DFT results

PBEsol run on In1 N4 Sc3 [R-3m] finished: lowest optical phonon frequency at Γ (imaginary shown as negative) = 109.4 1/cm, κ_l,avg (300 K) = 11.67 W/mK, 300 K lattice thermal conductivity (LTC) transverse to the c axis = 14.19 W/mK, c-axis κ_lat at 300 K = 6.635 W/mK, Tr(κ_L)/3 at 300 K with zero isotopic mass variance = 11.68 W/mK